First-principles data

We ran r2SCAN molecular dynamics on a struck Al lattice atom in AlSb (F$\bar{4}$3m, cubic) (bonded to 4 Sb, 144-atom cell at 0 K, kicked along [0.34 0.92 -1], 49° from pointing at a bonded neighbour, on a line that passes 1.1 Å from the Al atom 4.2 Å ahead) (remark: not checked against measurements) and found that its E$_{stored}$ (relaxed defects, E$_{PKA}$ = 7.57 eV) is 4.64 eV and its E$_{stored}$ (relaxed defects, E$_{PKA}$ = 8.29 eV) is 4.65 eV.